Simulation summary

Calculations on the orthorhombic chrome carbide(100) surface (outermost layer Cr, subsurface C) with r2SCAN meta-GGA yield an outward shift δz of outer Cr atoms with respect to mid-slab of -0.14 angstrom.
Calculations on a Si vacancy defect in sinoite (disilicon dinitride oxide) with r2SCAN meta-GGA (remark: the host may rearrange around v_Si(-2); v_Si can rearrange into a lower defect) yield a metastable (2−/−) level relative to the valence band maximum of 1.78 eV.
With r2SCAN with HSE06 band edges, we obtain for a H interstitial defect in O₆SbScTi (P-31c) (remark: further charges may be stable) a number of unpaired spins in charge state +1 of 0.00 and a number of unpaired spins in charge state 0 of 1.
Calculations on a chemically disordered alloy of Sr₀.₂₅Ca₀.₇₅WO₄ (I4₁/a) with HSE06 hybrid DFT yield a calculated band gap with SOC of 5.75 eV and a calculated band gap bowing parameter of 0.03 eV.
With r2SCAN meta-GGA, we obtain for the (010) face of zinc diselenite (ZnSe₂O₅) (Pbcn) (outermost layer ZnO₃, subsurface 2 Se) a γ_surf of 0.47 J/m^2.
With r2SCAN meta-GGA, we obtain for the B₁₂BrCs₃H₁₂(11-20) surface (R-3m) (outermost layer a half layer of Cs, subsurface 2 H) a γ_surf of 0.18 J/m^2.
Calculations on the (100) surface of Rh2As (Fm-3m) (ending in half a plane of As over 2 Rh) with r2SCAN meta-GGA yield a γ_surf of 1.77 J/m^2.
With r2SCAN with HSE06 band edges, we obtain for the O self-interstitial in α-magnesium pyrovanadate a ZPL position for hole capture by a center of charge -2 of 2.74 eV, a Franck–Condon shift for hole capture at charge -2 of 1.18 eV, an average phonon energy ⟨ħω⟩ for hole trapping at a defect of charge -2 of 38 meV, a lower-bound Huang-Rhys factor for capture of a hole by the defect with charge -2 of 30.6, a crossing-point barrier for nonradiative multiphonon hole capture by the center in charge state -2 of 0.52 eV and a PL peak position for radiative hole capture by the -2 charge state of 1.56 eV.